According to r2SCAN+rVV10, the reaction Ru(tmm)(CO)3 → Ru(tmm)(CO)2* + CO (Ru(tmm)(CO)3 = tricarbonyl(trimethylenemethane)ruthenium) at a full inhibitor layer of butanethiol (bound by BuSH → C4H9S* + H*; 0.7 per nm²) on dehydrated a-SiO2 (1.4 free OH nm⁻², strained and exposed Si) (1.45 nm² cell) (remark: an unconfirmed saddle; one patch of a glass that a learned potential made; the slab has a lower form) has a reacting Ru-O distance at the transition state of 2.67 Å and a reacting Ru-C distance at the transition state of 2.82 Å. At the transition-state theory on r2SCAN+rVV10 level, the reaction Mo(CO)6 → MoC6O6* (in which its C bonds to the surface's O) on bare amorphous HfO2 surface (1.19 nm² cell, gas at 10 Pa) (remark: this method missed its lab check on sticking probabilities; one patch of a glass that a learned potential made; the product can fall back, so it assumes a further step that takes 1 s) shows a log10 of the net rate per site in s⁻¹, ignoring competing reactions (150 °C) of 0.4, a log10 of the net rate per site in s⁻¹, ignoring competing reactions (250 °C) of -2.5, a log10 of the net rate per site in s⁻¹, ignoring competing reactions (350 °C) of -4.4 and a log10 of the net rate per site in s⁻¹, ignoring competing reactions (450 °C) of -5.8. At the r2SCAN+rVV10 level, bis(cyclopentadienyl)cobalt adsorbed on clean (100) surface of TiN (1.16 nm² cell) shows a change in the cell's dipole moment on adsorption (positive if its positive end points outward) of -0.26 e Å, a change in work function on adsorption of 0.39 eV, a zero-point correction to the adsorption energy of -0.01 eV and a harmonic entropy of adsorption (250 °C, 1 bar) of -171 J/(mol K). At the rev-vdW-DF2//r2SCAN+rVV10 level, the reaction SiH2(NEt2)2 → SiH(NEt2)2* + H* (SiH2(NEt2)2 = bis(diethylamino)silane) at a full inhibitor layer of aniline (bound by aniline → C6H6N* + ½ H2; 2.7 per nm²) on clean tungsten (110) surface (1.48 nm² cell) (remark: not checked against measurements; the top may be a constrained point on the way into the layer) shows a transition-state energy (relative to the separated reactants) of -0.14 eV and a shift of the transition-state energy by the inhibitor (inhibited less uninhibited surface, each at its best site) of 3.27 eV.